Computed values

low-density non-crystalline InGaZnO4 (mass density 5.24 g/cm³), Zn atom (bonded to 4 O; 3.06 Å from the defect) at an O vacancy holding one H (charge -1; as H on metal; the missing O was bonded to 2 Ga and 1 Zn; nearest metals Ga at 1.8 Å, Ga at 1.9 Å, Zn at 2.4 Å, Zn at 3.1 Å and Zn at 3.3 Å)
functional: r²SCAN
remark: not checked against measurements; a learned potential made the glass; metals trap two of the electrons, and in HSE06 such forms are almost never as stable as charge +1; without the cell's charged background, about 0.2 eV higher per unit of positive charge; with the core hole its sign may differ
Zn 1s BE shift (initial state only) vs. mean Zn BE of the defect-free film: -0.02 eV
initial-state chemical shift of the Zn 1s XPS binding energy from the same atom's defect-free value: 0.24 eV